{"formula": "(001) SnGe2O6 surface", "sg": "C2/c, No. 15", "case": "film 7.9 angstroms in thickness", "xc": "DFT-LDA", "electron affinity [eV]": 6.46}
{"formula": "(001) TaMoO4 surface", "sg": "P21/c, No. 14", "case": "film 9.9 angstroms in thickness", "xc": "DFT (PBE)", "remark": "doubtful: the cells may differ in a second way, such as a distortion that only some of them made, so their differences needn't come from the stated change", "electron affinity [eV]": 5.21}
{"formula": "(100) CoNbO4 surface", "sg": "C2/m, No. 12", "case": "film 17.3 angstroms in thickness", "xc": "BLYP", "remark": "doubtful: the cells may differ in a second way, such as a distortion that only some of them made, so their differences needn't come from the stated change", "electron affinity [eV]": 7.50}
{"formula": "(11-20) InAl2P3 surface", "sg": "P3m1, No. 156", "case": "film 4.0 angstroms in thickness", "xc": "DFT (PBE)", "electron affinity [eV]": 3.70}
{"formula": "Si3GeC2O4", "sg": "C2, No. 5", "case": "sheet, 1 ML", "xc": "r2SCAN+D3(BJ)", "remark": "doubtful", "electron affinity [eV]": 4.15}
{"formula": "InAlPAs", "sg": "P3m1", "case": "(11-20) surface, 6.1 Å film", "xc": "HSE06@PBE", "electron affinity [eV]": 4.25}
{"formula": "Janus PtSSe", "sg": "P3m1, No. 156", "case": "sheet, 1 ML", "xc": "DFT-LDA", "remark": "doubtful", "electron affinity [eV]": 5.09}
{"formula": "(001) rock-salt CdS surface", "case": "film 16.2 angstroms in thickness", "xc": "SCAN", "electron affinity [eV]": 4.67, "measured": "CdS (P63mc): electron affinity = 4.5 eV (n-type)"}